Task: estimate the strained cells' levels (r2SCAN, without spin-orbit coupling) result for AgGaTeS in Cc (temperature: 900, bands: hse06, carriers: electrons, doping: 19).
Answer: deformation potential Ξ of the conduction band 6.1 eV

Q: What does Boltzmann equation in the hybrid HSE06 give for LuV(BO3)2 in R-3 (temperature: 300)?
A: The HSE06 mean relative line width of the phonon modes at room temperature from the Peierls-Boltzmann equation is 1.27 % and the HSE06 BTE fraction of phonon thermal conductivity arising from intermode tunneling at room temperature is 2.70 %.

Task: estimate the hybrid DFT (HSE06) result for ordered RbInTe0.5S1.5 in Fmm2.
Answer: calculated energy band gap 2.9 eV

Q: What does DFT (r2SCAN) give for BaLa2MnSeS4 in I4/mcm?
A: The shear modulus is 31 GPa and the elastic modulus (E) is 78 GPa.